| crystal | symmetry | theory | theoretical band gap [eV] |
|---|---|---|---|
| tetragonal RbAgSi₂ | P4/mmm | r2SCAN meta-GGA | 0.70 |
| tetragonal V₂In | I4/mmm | r²SCAN+SOC | 0.00 |